CsGdCdSe3 in Cmcm by hybrid DFT (HSE06) => calculated largest energy gap near the Fermi level 2.878 eV, calculated E_LUMO − E_HOMO 2.878 eV, highest spin moment of any atom 7.032 Bohr magnetons; vs lab value: band gap = 2.54 eV (single crystal, (001) face)
hexagonal Ba1 Mo6 Te6 in P-6, #174, In_{Mo} (site 1 of 2), 1 out of 12 by hybrid DFT (HSE06) => calculated largest energy gap near the Fermi level 0.592 eV
triclinic ordered Cd0.5Zn0.5Te in P1, #1, Ga_{Zn} (site 3 of 4), 1 out of 8 by hybrid DFT (HSE06) => calculated largest energy gap near the Fermi level 1.208 eV, calculated E_LUMO − E_HOMO 0.000 eV
cubic F6 Fe1 Li1 Tl2 in Fm-3m, #225 by DD-r2SCANH => calculated largest energy gap near the Fermi level 5.029 eV, calculated E_LUMO − E_HOMO 5.029 eV, highest spin moment of any atom 4.347 Bohr magnetons
rhombohedral ordered Mg0.125Zn0.875O in R3m, #160, Ni_{Zn} (site 4 of 7), 1 out of 21 by HISS => calculated largest energy gap near the Fermi level 2.944 eV, calculated E_LUMO − E_HOMO 2.944 eV, total spin magnetic moment of the cell 2 Bohr magnetons, highest spin moment of any atom 1.741 Bohr magnetons
β-arsenic(III) telluride in R-3m, #166 by r2SCAN+D3(BJ)-ATM => calculated largest energy gap near the Fermi level 0.305 eV, calculated E_LUMO − E_HOMO 0.305 eV; vs lab value: As2Te3 (amorphous): optical gap = 0.82 eV (298 K, Tauc gap)
orthorhombic Cd3 Mg1 Se2 Te2 in Cmm2, #35 by HSEsol => calculated largest energy gap near the Fermi level 1.589 eV, calculated E_LUMO − E_HOMO 1.589 eV
double perovskite strontium aluminum tantalate, Pt_{Ta}, 1 out of 4 by r2SCANh => calculated largest energy gap near the Fermi level 3.308 eV, calculated E_LUMO − E_HOMO 0.000 eV, total spin magnetic moment of the cell 1 Bohr magnetons, highest spin moment of any atom 0.347 Bohr magnetons
ZrSeTe, neutral Te vacancy in a sheet, 36-atom cell by DFT (r2SCAN) => calculated largest energy gap near the Fermi level 0.595 eV, calculated E_LUMO − E_HOMO 0.000 eV
rhombohedral Fe1 La2 Li1 O6 in R-3, #148, Bi_{Li}, 1 out of 4 by hybrid DFT (HSE06) (remark: not the ground state; doubtful) => calculated largest energy gap near the Fermi level 2.458 eV
Cd9Se3Te5S in P31m, middle pair by DFT (r2SCAN) => calculated largest energy gap near the Fermi level 0.802 eV, calculated E_LUMO − E_HOMO 0.802 eV
tetragonal Na1 Rb1 Se1 in P4/nmm, #129, O_{i}⁰, supercell of 24 atoms by hybrid DFT (HSE06) => calculated largest energy gap near the Fermi level 3.013 eV, calculated E_LUMO − E_HOMO 3.013 eV
monoclinic ordered Cd0.4Zn0.6Te in Cm, #8, Vac_{Te}⁰ (site 4 of 5), supercell of 30 atoms by r2SCAN+rVV10 => calculated largest energy gap near the Fermi level 1.595 eV, calculated E_LUMO − E_HOMO 1.595 eV; vs lab value: Cd0.4Zn0.6Te (alloy, zincblende, F-43m): optical gap = 1.7 eV (film, direct, thermally evaporated, annealed at 400 C in Ar, UV-VIS-NIR spectroscopy)
tetragonal Ge1 O8 Zr3 in I-42m, #121, Sn_{Zr} (8-fold site), 1 out of 12 by hybrid DFT (HSE06) => calculated largest energy gap near the Fermi level 4.981 eV, calculated E_LUMO − E_HOMO 4.981 eV
tetragonal Al3 As2 Ga1 Sb2 in P-4m2, #115, Ga_{i}⁰, supercell of 32 atoms by hybrid DFT (HSE06) => calculated largest energy gap near the Fermi level 1.125 eV, calculated E_LUMO − E_HOMO 0.000 eV
orthorhombic Al1 Ga5 N6 in C222, #21, Vac_{Ga}⁰ (site 1 of 3), supercell of 24 atoms by hybrid DFT (HSE06) (remark: doubtful: the cell, or its vacuum, may be too small for this result) => calculated largest energy gap near the Fermi level 1.193 eV, calculated E_LUMO − E_HOMO 1.193 eV, total spin magnetic moment of the cell 1 Bohr magnetons, highest spin moment of any atom 0.428 Bohr magnetons
trigonal Al6 N5 P1 in P31m, #157 by r2SCAN+D4 => calculated largest energy gap near the Fermi level 3.889 eV, calculated E_LUMO − E_HOMO 3.889 eV
Ca2AsH in Cmcm, Bi substituting for Ca (12-fold site), 1 in 16 by hybrid DFT (HSE06) => calculated largest energy gap near the Fermi level 1.505 eV, calculated E_LUMO − E_HOMO 0.000 eV
trigonal mercury oxide in P3221, #154, Ni_{Hg}, 1 out of 12 by TM => calculated largest energy gap near the Fermi level 0.495 eV, calculated E_LUMO − E_HOMO 0.495 eV; vs lab value: undoped HgO (Pnma): band gap = 2.2 eV
orthorhombic Al3 As5 Ga3 P1 in Pmm2, #25 by DD-RSH-CAM => calculated largest energy gap near the Fermi level 2.026 eV, calculated E_LUMO − E_HOMO 2.026 eV
rhombohedral ordered K2.5Li0.5Sb in R-3m, #166, Mg_{Li}, 1 out of 4 by hybrid DFT (HSE06) => calculated largest energy gap near the Fermi level 0.691 eV, highest spin moment of any atom 0.026 Bohr magnetons
rhombohedral Cl6 In2 K1 La1 in R3, #146, Vac_{Cl}⁰ (site 1 of 2), supercell of 30 atoms by HISS => calculated largest energy gap near the Fermi level 2.721 eV, calculated E_LUMO − E_HOMO 1.075 eV, total spin magnetic moment of the cell 1 Bohr magnetons, highest spin moment of any atom 0.176 Bohr magnetons
cadmium silicon diphosphide chalcopyrite by hybrid DFT (HSE06) => calculated largest energy gap near the Fermi level 2.044 eV, calculated E_LUMO − E_HOMO 2.044 eV; vs lab value: band gap = 2.2 eV (chalcopyrite, 0 K)
monoclinic O5 Sr1 Ti2 in C2, #5, Vac_{Ti}⁰ (site 1 of 3), supercell of 48 atoms by DFT (PBEsol) (remark: doubtful) => calculated largest energy gap near the Fermi level 1.264 eV